First-principles data

Formula, Space group, Case, Functional, Remark, Calculated E_gap [eV]
monoclinic S2Se2SnZr, No. 5, 1 + 1 superlattice, HSE06@PBE, -, 1.89
SrMgCoGa2, P4/mmm, -, HISS, -, 0.00
monoclinic B3C3W4, No. 12, 2 + 2 superlattice, r²SCAN, -, 0.00
rhombohedral NaSmTe2, No. 166, -, HSE, doubtful, 0.34
trigonal PdSeTe, No. 164, 2 + 2 superlattice, rVV10, -, 0.00
rhombohedral Ca4CdPb2, No. 166, -, HSE, -, 0.00
cubic Cr2Mo, No. 227, -, SCAN, -, 0.00
tetragonal BCCo2La, No. 107, -, HSE, -, 0.00
rhombohedral Rh3Ti2Zn3, No. 166, 2 + 2 superlattice, r²SCAN, -, 0.00
tetragonal CaLaTe2, No. 123, -, r2SCAN+SOC, -, 0.00
orthorhombic IrMo2Pt5, No. 38, -, r²SCAN, -, 0.00
monoclinic Al2CoPt3, No. 8, -, r²SCAN, -, 0.00